DFT-r2SCAN run on substitutional fluorine impurity (F_O) in amorphous InGaZnO4 prepared by melt quenching at 270 K/ps, at an O site originally bonded to Ga at 1.87 Å, Zn at 2.03 Å, Zn at 2.05 Å, In at 2.26 Å (remark: a learned potential made the glass; not checked against measurements; one site in one model; includes a lasting rearrangement of the glass) finished: ΔE_rxn of O vacancy filling (½F2 reference, charge 0 → +1, EF = EC, negative when favored) = -5.02 eV, ΔE_rxn of O vacancy filling (½F2 reference, charge +2 → +1, EF = EC, negative when favored) = -4.00 eV